With HSE06 ΔSCF on r2SCAN+rVV10 geometries, we obtain for a C atom (bonded to 2 O and C) of intact adsorbed acetic acid on amorphous InGaZnO₄ surface with OH at an areal density of 6.9 nm⁻² (coverage 0.86 per nm²) (remark: not checked against measurements; one small patch, and a learned potential made the glass; the surface is metastable, as it has a lower form; less sure, as electrons probably drifted into a level that the hole pulls down) a ΔEB(C 1s) relative to C coordinated by 2 O and one C in AcOH gas of -0.95 eV.
Calculations on Bi replacing Al in α-aluminum(III) oxide (space group R-3c, rhombohedral) (q = -2) with r²SCAN (remark: such values missed their lab check, which had only other elements) yield an initial-state Al 2p core-level binding energy shift relative to the pristine crystal for an atom 2.8 Å from the defect center of -0.46 eV, a mean Al 2p BE shift vs. defect-free bulk in the initial-state approximation (3 atoms 3.0 Å from the defect centre, lower-valued of 2 groups at this distance) of -0.70 eV, an Al 2p BE(defective) − BE(pristine), initial state only, 2-atom mean for the higher-valued of 2 kinds of site at 3.0 Å from the defect centre of -0.59 eV and an initial-state Al 2p core-level binding energy shift relative to the pristine crystal for an atom 3.2 Å from the defect center of -1.13 eV.
With r²SCAN, we obtain for an In atom (bonded to 4 O and 1 H; to 5 O without the defect; 2.15 Å from the defect) at an O vacancy holding one H (charge +1; as H on metal; the missing O was bonded to 1 In and 3 Zn; nearest metals Zn at 1.9 Å, Zn at 2.0 Å, In at 2.4 Å, Zn at 2.8 Å and Zn at 3.1 Å) in a-In-Zn-O (cation ratio In:Zn = 1:5) (remark: not checked against measurements; a learned potential made the glass; without the cell's charged background, about 0.2 eV higher per unit of positive charge; with the core hole its sign may differ) a ΔEB(In 1s, initial state) with respect to the pristine-film In average of 0.40 eV and an initial-state In 1s core-level binding energy shift relative to the same atom in the defect-free structure of 0.27 eV.
With HSE06 on r2SCAN geometries, we obtain for one impact of a neutral 15 eV Ar atom on rearranged form of amorphous SiO2 with F (incident along the normal, aimed at a point 0.1 Å from the middle of the widest gap between the top atoms, on a line that passes 1.84 Å from F 0.5 Å below the top and 1.56 Å from O 1.2 Å below the top, slab at 0 K, at the moment of the greatest force on the projectile) (remark: not checked against measurements; one trajectory, not a mean; a learned potential made the glass) a potential energy V (zero for the slab at rest with the projectile far away) of 7.87 eV.
With harmonic transition-state theory on RPBE//rev-vdW-DF2, we obtain for CH₃CH₂CH₃* → CH₃CH₂CH₂* + H* on the Si-terminated TaSi₂(101̄2) surface a log₁₀(k_−1/s⁻¹), reverse step, per site with θ = 1 for each reacting adsorbate, T = 300 °C of 1.4 and a log10 of the reactive uptake coefficient per gas-surface collision at T = 300 °C of -17.5.
Calculations on a gain peak (mostly the Ge-H stretch of GeH bonded to Ge and two Si) in the infrared difference spectrum (after less before, reacting groups only, field normal to the surface, 20 cm-1 line width) of the step NH3(g) → NH2* + H* (at the two atoms of one dimer (bare Ge and bare Ge)) on Si(001)-(2×1) surface terminated with hydrogen except at the reaction site (2.4 nm² cell) with r2SCAN+rVV10 (remark: not checked against measurements; this method's intensities are noisy on Si and Ge, and weak ones by twofold or more; the product may have lower forms) yield an increase in infrared intensity per cell (equivalent single line of the same height) of 20 km/mol.
Calculations on the gas-phase reaction OsCp2 + H2O → OsCp(OH) + CpH with PBE0-D3(BJ) (remark: not checked against measurements; the saddle lies below the separated products; the barrier from the reactants' complex may be much higher) yield an apparent enthalpy barrier of the single step at 298 K, relative to infinitely separated reactants of 207.5 kJ/mol and an entropy change from separated reactants to the transition state of one step (298 K, 1 bar) of -130 J/(mol K).
Calculations on Ni diffusion along the Σ5 (210)[001] symmetric tilt grain boundary in fcc Cu with r²SCAN (remark: this method missed its lab check) yield an energy of substitutional Ni above the most favourable Ni configuration there of 0.00 eV, an energy of substitutional Ni paired with an Cu-site vacancy, relative to the lowest-energy Ni state there of 0.46 eV and a ΔE of the Ni interstitial or interstitialcy vs. the most stable Ni configuration there of 0.30 eV.
With r²SCAN, we obtain for an ordered alloy with magnesium at a site fraction x = 1/16 on the germanium sublattice of Ge (space group Fd3̄m, No. 227) (neutral Ge15Mg cell of symmetry F-43m, in shear on (111) along [11-2], other stresses relaxed) a length of the most stretched Ge–Ge bond at 0% shear strain of 2.450 Å, a length of the most stretched Ge–Ge bond at 1.4% shear strain of 2.456 Å, a length of the most stretched Ge–Ge bond at 3.5% shear strain of 2.462 Å, a length of the most stretched Ge–Ge bond at 7% shear strain of 2.473 Å, a length of the most stretched Ge–Ge bond at 10.5% shear strain of 2.485 Å and a length of the most stretched Ge–Ge bond at 14% shear strain of 2.499 Å.
Calculations on a pair of neutral O and La atoms in vacuum (lowest electronic state found, head-on collision, by centre-of-mass energy) with scalar-relativistic Hartree-Fock (remark: not checked against measurements) yield a minimum interatomic separation R_min in a collision at 1 eV of 1.414 Å, a minimum interatomic separation R_min in a collision at 3 eV of 1.371 Å, a minimum interatomic separation R_min in a collision at 10 eV of 1.269 Å, a minimum interatomic separation R_min in a collision at 30 eV of 1.122 Å, a minimum interatomic separation R_min in a collision at 100 eV of 0.921 Å and a minimum interatomic separation R_min in a collision at 300 eV of 0.705 Å.
With CCSD(T)//ωB97X-D3(BJ), we obtain for the vapor-phase conversion of WF₆ and AlI₃ into WF₅I and AlFI₂ by exchange of ligands (remark: not checked against measurements) a ΔHr(T = 298 K) of 20.4 kJ/mol.
With rev-vdW-DF2, we obtain for atomic O adsorbed on Ru(0001) precovered with 1.3 dmbd per nm² (1.59 nm² cell, dmbd: 2,3-dimethylbutadiene) a net Bader charge of the adsorbate of -0.88 e, an adsorption-induced work function change of 0.03 eV and a largest harmonic frequency of the adsorbed species of 470 cm⁻¹.